* Ag6BaSr12 [Im-3]: r2SCAN meta-GGA slope of ln(magnetic moment) vs. ln(volume) -0.67, bulk modulus under hydrostatic loading 16.4 GPa
* FeGa6La [P4/mmm]: r2SCAN meta-GGA slope of ln(magnetic moment) vs. ln(volume) 0.97, bulk modulus under hydrostatic loading 82.7 GPa
* FeGaMn4 [C2/m]: r2SCAN meta-GGA slope of ln(magnetic moment) vs. ln(volume) 0.80, bulk modulus under hydrostatic loading 98.9 GPa
* CeMn4Al8 [I4/mmm]: r2SCAN meta-GGA slope of ln(magnetic moment) vs. ln(volume) 1.40, bulk modulus under hydrostatic loading 88.9 GPa
* Co4Sc3Zr [P4/mmm]: r2SCAN meta-GGA slope of ln(magnetic moment) vs. ln(volume) 1.87, bulk modulus under hydrostatic loading 111 GPa
* CCo2NiSc [P4/mmm]: r2SCAN meta-GGA slope of ln(magnetic moment) vs. ln(volume) 1.01, bulk modulus under hydrostatic loading 188 GPa
* B2Fe5Ge [I4/mcm]: r2SCAN meta-GGA slope of ln(magnetic moment) vs. ln(volume) 0.70, bulk modulus under hydrostatic loading 194 GPa
* HfMnTa [Imma]: r2SCAN meta-GGA slope of ln(magnetic moment) vs. ln(volume) 4.22, bulk modulus under hydrostatic loading 127 GPa